DFT results

PET-MAD-S 1.6 (machine-learned potential) gives Cu3PAs (space group Pmm2) a B0 of 98 GPa.